First-principles data

At the DFT-PBEsol level, NiCu in I4$_{1}$/amd (remark: doubtful: it includes the strain energy of another functional's geometry) shows a formation energy from the elements of 0.05 eV per atom.
According to PBE+D3(BJ), ordered In$_{0.5}$Ga$_{0.5}$Se in P-6m2 has a lowest ω$_{opt}$(Γ) (< 0 if imaginary) of 18.06 cm-1.